| formula | case | method | remark | smallest bonded Ti–Si distance [Å] | longest Ti–Si bond length [Å] | Ti–F bond length to the adsorbate [Å] |
|---|---|---|---|---|---|---|
| bare C54-phase TiSi2(001) | surface Ti atom (bonded to 8 Si, and to F of the adsorbate; level with the adsorbate-free surface's top heavy atom) beside intact adsorbed CF3, surface coverage 0.64 nm⁻² | r²SCAN+rVV10 | the thin slab distorts; the surface is metastable, as it has a lower form | 2.57 | 2.96 | 2.24 |